With PET-OMAD-S (machine-learned potential), we obtain for In2PSb (space group R-3m) a formation energy of -0.01 eV per atom.
With PET-OMat-S (machine-learned potential), we obtain for Li18Si5Ge3 (space group P3m1) a formation energy of -0.29 eV per atom.
With r2SCAN+D3(BJ), we obtain for monoclinic AlInGa4Se3S3 (space group Cm, monoclinic) a formation energy of -0.77 eV per atom.
Calculations on tetragonal Sc3GaN4 (space group I4/mmm, tetragonal) with r2SCAN yield a formation energy of -1.63 eV per atom.
Calculations on a 2D form of rhombohedral InGaSSe (space group R3m, rhombohedral) (number of layers: 1) with LDA yield a formation energy of -0.53 eV per atom.
With PBE, we obtain for monoclinic ZrWO4 (space group Pc, monoclinic) a formation energy of -2.45 eV per atom.
With r2SCAN, we obtain for monoclinic ScGaN2 (space group C2/m, monoclinic) (remark: doubtful: it includes the strain energy of another functional's geometry) a formation energy of -1.16 eV per atom.
Calculations on orthorhombic HfZrTi2O8 (space group Imm2, orthorhombic) with PBEsol (remark: doubtful: it includes the strain energy of another functional's geometry) yield a formation energy of -3.27 eV per atom.
With r2SCAN, we obtain for rhombohedral BAlSb2 (space group R3m, rhombohedral) a formation energy of 0.24 eV per atom.
With PET-OMAD-S (machine-learned potential), we obtain for a 2D form of 2H-TaS2 (number of layers: 1) (remark: doubtful: it includes the strain energy of another functional's geometry) a formation energy of -1.11 eV per atom.
Calculations on orthorhombic Sr2CuO3 (space group Immm, orthorhombic) with PBEsol (remark: doubtful: it includes the strain energy of another functional's geometry) yield a formation energy of -2.29 eV per atom.
Calculations on a 2D form of monoclinic PdTiMoS6 (space group Cm, monoclinic) (number of layers: 1) with PBE+D3(BJ) yield a formation energy of -0.70 eV per atom.